brownmillerite-type Sr2Co2O5 (No. 46) | MS2 | magnetic moment 0.22 μ_B/atom
L12 LuPt3 | HSE06 | magnetic moment 0.09 μ_B/atom